## InGaZnO$_{4}$ (amorphous, low density, 5.24 g/cm³), Zn atom (bonded to 3 O; to 4 O without the defect; 3.34 Å from the defect) at an O vacancy holding one H (charge +1; as H on metal; the missing O was bonded to 1 In and 2 Zn; nearest metals In at 1.9 Å, Zn at 2.2 Å, Zn at 2.3 Å, Zn at 3.3 Å and In at 4.1 Å)
HSE06 on r2SCAN geometries results
remark: such values missed their lab check; a learned potential made the glass; includes a lasting rearrangement of the glass
⁶⁷Zn NMR quadrupolar coupling parameter C_Q: 50.0 MHz